DFT results

Ir self-diffusion along the coincidence interface of Ir(111) with Ta-terminated WC-type TaN(0001), matched at 16:13 surface cells, rotated by 13.9°, TaN strained by 2.7% and 2.7% | DFT-r2SCAN (remark: this method missed its lab check; an idealized interface) | migration activation energy of Ir monovacancies along [-101]: 1.88 eV | migration activation energy of Ir monovacancies along [1-21]: 1.88 eV | iridium self-interstitial migration barrier, [-101] direction: 2.54 eV | iridium self-interstitial migration barrier, [1-21] direction: 2.54 eV